(110)-oriented Ag1 Au1 Pd1 Sn1 surface [F-43m], 9.2 Å film
functional: BEEF-vdW
work function Φ: 4.6 eV

ZrSi2 [Cmcm], (100) surface, 7.3 Å film
functional: SCAN+rVV10
work function Φ: 4.6 eV
measured: ZrSi2 (Cmcm): work function = 3.95 eV

(110)-oriented Si6 Ta1 V1 W1 surface [Fmm2], 7.9 Å film
functional: HSE06
work function Φ: 4.8 eV

Ti6CN2O3 [C2/m], (100) surface, 12.8 Å film
functional: HSE12
work function Φ: 1.9 eV

(101)-oriented Au1 Rh2 Y2 surface [P4/mbm], 10.1 Å film
functional: TM
work function Φ: 3.3 eV

(110)-oriented Al1 Au3 Pd1 surface [C2/m], 11.4 Å film
functional: BEEF-vdW
work function Φ: 4.9 eV

Ti2SiAsTe2, neutral Si vacancy in a sheet, 24-atom cell
functional: LDA
work function Φ: 4.8 eV

MgZrPdAg [F-43m], (110) surface, 18.6 Å film
functional: r²SCAN
work function Φ: 3.8 eV

(010)-oriented Co2 Ge4 La3 surface [C2/m], 4.2 Å film
functional: HISS
work function Φ: 2.9 eV

(11-20)-oriented Co3 Ru5 surface [P3m1], 4.0 Å film
functional: HSE06
remark: doubtful
work function Φ: 4.2 eV

Nb1 Ru3 Ti2, (110)-cut slab, about 9 Å thick ({110} on the underlying cubic axes)
functional: PBEsol
work function Φ: 4.6 eV

V6Mo [R-3], (11-20) surface, 5.6 Å film
functional: PBEsol
work function Φ: 4.2 eV

Ag1 Mg1 Sc4, (101)-cut slab, about 13 Å thick, with Y for the outermost Sc
functional: PBEsol
work function Φ: 3.1 eV

(10-10)-oriented Al3 Ru1 Sc3 Sn2 surface [P-62m], 18.0 Å film
functional: HISS
work function Φ: 3.5 eV

(010)-oriented Al1 Cu4 Ti2 W1 surface [P21/m], 8.3 Å film
functional: PBEsol
work function Φ: 4.0 eV

(010)-oriented Ni1 Se4 V2 surface [C2/m], 8.3 Å film
functional: SG4
work function Φ: 4.8 eV